At the PET-OMAD-S (machine-learned potential) level, CsAsCl₄ in Cmmm shows a volume of 34 Å³/atom.

At the MACE-MPA-0 (machine-learned potential) level, In4NPAs2 in R3m (-3% uniaxial strain along [0001]) shows a volume of 25 Å³/atom.

When unstrained SrTiO3 (cubic perovskite, Pm-3m) is measured, the smallest direct gap is 3.75 eV. At the PBEsol0 level, cubic perovskite SrTiO₃ (strained +2.25% in shear between [110] and [001]) shows a calculated direct gap Eg,dir of 4.251 eV.

As measured, Cd4SiS6 (Cc) has a band gap of 2.75 eV (monoclinic). At the PBEsol level, Cd₄SiS₆ in Cc shows a calculated direct gap Eg,dir of 1.426 eV.